Calculated properties

| crystal | symmetry | theory | result |
|---|---|---|---|
| orthorhombic Al<sub>5</sub>Fe<sub>6</sub>Mo | No. 65 | r2SCAN meta-GGA | mean Bader charge (Mo) 0.14 e; mean Bader charge (Fe) -1.35 e; mean Bader charge (Al) 1.59 e |
| C16H36Ag2N8O8 | P-1 | r²SCAN+rVV10 | mean Bader charge (Ag) 0.61 e; mean Bader charge (C) 0.67 e; mean Bader charge (O) -1.27 e; mean Bader charge (N) -1.06 e; mean Bader charge (H) 0.18 e |
| orthorhombic lutetium monosilicide | No. 63 | r2SCAN meta-GGA | mean Bader charge (Lu) 1.46 e; mean Bader charge (Si) -1.46 e |
| MgFeRh2C | P4/mmm | r2SCAN meta-GGA | mean Bader charge (Mg) 1.61 e; mean Bader charge (Fe) 0.49 e; mean Bader charge (Rh) -0.54 e; mean Bader charge (C) -1.02 e |
| orthorhombic NpSi | No. 62 | r2SCAN meta-GGA | mean Bader charge (Np) 1.08 e; mean Bader charge (Si) -1.08 e |
| tetragonal UK<sub>2</sub>CsF<sub>8</sub> | No. 139 | r²SCAN+U | mean Bader charge (Cs) 0.94 e; mean Bader charge (K) 0.91 e; mean Bader charge (U) 3.19 e; mean Bader charge (F) -0.74 e |
| monoclinic HoTb<sub>2</sub>Tl<sub>3</sub>Se<sub>6</sub> | No. 12 | r²SCAN+rVV10 | mean Bader charge (Tl) 0.58 e; mean Bader charge (Tb) 1.87 e; mean Bader charge (Ho) 1.88 e; mean Bader charge (Se) -1.22 e |
| hexagonal Zn<sub>2</sub>RhMg<sub>3</sub>Y<sub>3</sub> | No. 189 | r2SCAN meta-GGA | mean Bader charge (Y) 1.51 e; mean Bader charge (Mg) 1.31 e; mean Bader charge (Rh) -3.75 e; mean Bader charge (Zn) -2.35 e |
| tetragonal CrWB<sub>2</sub> | No. 109 | r2SCAN meta-GGA | mean Bader charge (W) 0.79 e; mean Bader charge (Cr) 0.88 e; mean Bader charge (B) -0.84 e |
| orthorhombic RhBaP | No. 64 | r2SCAN meta-GGA | mean Bader charge (Ba) 1.28 e; mean Bader charge (Rh) -0.59 e; mean Bader charge (P) -0.68 e |
| orthorhombic AuCaSrSi<sub>3</sub> | No. 69 | r2SCAN meta-GGA | mean Bader charge (Sr) 1.37 e; mean Bader charge (Ca) 1.45 e; mean Bader charge (Au) -1.45 e; mean Bader charge (Si) -0.46 e |
| hexagonal Co<sub>3</sub>MnSc<sub>2</sub> | No. 194 | r2SCAN meta-GGA | mean Bader charge (Sc) 1.45 e; mean Bader charge (Mn) -0.28 e; mean Bader charge (Co) -0.87 e |
| trigonal Mo<sub>2</sub>LaKO<sub>8</sub> | No. 164 | r2SCAN meta-GGA | mean Bader charge (K) 0.90 e; mean Bader charge (La) 2.30 e; mean Bader charge (Mo) 2.72 e; mean Bader charge (O) -1.08 e |
| rhombohedral Ni<sub>8</sub>NbSc<sub>3</sub> | No. 160 | r2SCAN meta-GGA | mean Bader charge (Sc) 1.51 e; mean Bader charge (Nb) 0.95 e; mean Bader charge (Ni) -0.68 e |
| TaRuRhGe | I-4m2 | r2SCAN meta-GGA | mean Bader charge (Ta) 1.44 e; mean Bader charge (Ru) -0.65 e; mean Bader charge (Rh) -0.73 e; mean Bader charge (Ge) -0.06 e |
| triclinic C<sub>12</sub>H<sub>16</sub>Cl<sub>2</sub>CuN<sub>4</sub>O<sub>2</sub> | No. 2 | r²SCAN+rVV10 | mean Bader charge (N) -1.29 e; mean Bader charge (H) 0.07 e; mean Bader charge (Cu) 1.06 e; mean Bader charge (C) 0.55 e; mean Bader charge (O) -1.16 e; mean Bader charge (Cl) -0.65 e |
| monoclinic CrTl<sub>3</sub>Rb<sub>3</sub>Br<sub>8</sub> | No. 12 | r²SCAN+U+rVV10 | mean Bader charge (Rb) 0.84 e; mean Bader charge (Tl) 0.68 e; mean Bader charge (Cr) 1.30 e; mean Bader charge (Br) -0.73 e |
| BaCuNpSe4 | P21/m | r²SCAN+rVV10 | mean Bader charge (Ba) 1.44 e; mean Bader charge (Cu) 0.35 e; mean Bader charge (Np) 1.86 e; mean Bader charge (Se) -0.91 e |
| rhombohedral SmRbO<sub>2</sub> | No. 166 | r2SCAN meta-GGA | mean Bader charge (Rb) 0.80 e; mean Bader charge (Sm) 2.11 e; mean Bader charge (O) -1.46 e |
| NbPdZn | Cmcm | r2SCAN meta-GGA | mean Bader charge (Nb) 0.56 e; mean Bader charge (Pd) -0.75 e; mean Bader charge (Zn) 0.19 e |
| monoclinic Al<sub>4</sub>Y<sub>2</sub>Ba<sub>6</sub>O<sub>15</sub> | No. 13 | r2SCAN meta-GGA | mean Bader charge (Ba) 1.56 e; mean Bader charge (Y) 2.22 e; mean Bader charge (Al) 2.54 e; mean Bader charge (O) -1.60 e |
| hexagonal Al<sub>3</sub>In<sub>2</sub>RhSc<sub>3</sub> | No. 189 | r2SCAN meta-GGA | mean Bader charge (Sc) 1.51 e; mean Bader charge (Rh) -3.56 e; mean Bader charge (In) -2.03 e; mean Bader charge (Al) 1.02 e |
| orthorhombic Cu<sub>14</sub>PtPd | No. 38 | r2SCAN meta-GGA | mean Bader charge (Pd) -0.31 e; mean Bader charge (Pt) -0.66 e; mean Bader charge (Cu) 0.07 e |
| rhombohedral PuRaCl<sub>6</sub> | No. 148 | r²SCAN+U | mean Bader charge (Ra) 1.71 e; mean Bader charge (Pu) 2.31 e; mean Bader charge (Cl) -0.67 e |